Computed values

At the r2SCAN+rVV10//rev-vdW-DF2 level, the reaction Mo((CH3)3CN)2(N(CH3)2)2* → Mo((CH3)3CN)2(CH3NCH2)(N(CH3)2)* + H* on Mo(321) (remark: this method puts whole depositions too far uphill) shows a reaction energy with each species adsorbed separately of -1.64 eV. According to hybrid DFT (HSE06), Pt on Hf's site in HfZrO4 in Pc (net spin 0 μB at charge -2 and 1 μB at charge -3, in a metastable form at charge -3) (remark: one charge is never the lowest (negative U)) has a total mass-weighted distortion ΔQ (-2/-3) of 2.40 amu^½ Å and a max. atomic displacement, -2/-3 of 0.27 Å. According to PBE0-D3(BJ), the gas-phase reaction HMe-amd → CH3NCCH2 + CH3NH2 (HMe-amd: N,N'-dimethylacetamidine) has an abs(ν_imag) at the TS of 1499 cm^-1, a breaking C-H bond distance at the TS of 1.541 Å, a breaking C-N bond distance at the TS of 1.546 Å and a N-H bond length in the transition state (forming bond) of 1.208 Å. At the HSE06 ΔSCF on r2SCAN geometries level, the carbon-vacancy pair (C_S–V_W) in tungstenite (tungsten disulphide) in P63/mmc, no. 194 (2H polytype, at the measured lattice, charge 0, atom: W with 5 S at 2.26 to 2.39 Å, 2.5 Å from the defect) (remark: such values missed their lab check, which had only other elements) shows a W 4f XPS chemical shift relative to the defect-free host of -0.41 eV.